DFT results

Calculations on Rb2NiTe2 (space group C2/m) with r2SCAN+rVV10 yield a formation energy of -0.8 eV/atom. Calculations on a Ba$_2$La$_6$Ni$_8$Sn$_{15}$Sb(001) slab (space group Pmm2) (slab: large) with r2SCAN meta-GGA yield an adsorption energy of H by r2SCAN of -1.09 eV, an adsorption energy of CO by r2SCAN of -2.54 eV and an adsorption energy of H less that of CO by r2SCAN of 1.45 eV. With r2SCAN meta-GGA, we obtain for IrCu3 (space group I4/mmm) a density of 12.95 g/cm³, a cohesive energy of 4.56 eV/atom and a states at Fermi level of 0.66 per eV per atom. Calculations on Ca$_3$Cu$_{12}$BeO$_{16}$ (space group Fmm2) with HSE06 hybrid DFT yield a calculated band gap of 2.2 eV. In the lab, MoO2 (monoclinic, P21/c) shows a density of 6.34 g/cm³. Calculations on MoO$_2$ (space group I4/m) with r2SCAN+U yield a density of 4.84 g/cm³ and an energy above competing phases of 121 meV/atom. With r2SCAN meta-GGA, we obtain for Nb$_2$Fe$_3$Si (space group P6$_3$/mmc) a net magnetic moment of 0.0 μB/atom. Calculations on PoTe$_2$ (space group P-3m1) with r2SCAN+D4 yield a net magnetic moment of 0.0 μB/atom. Calculations on Mn$_9$CoAl$_{10}$ (space group P4/m) with r2SCAN meta-GGA yield a volume of 14 Å³/atom.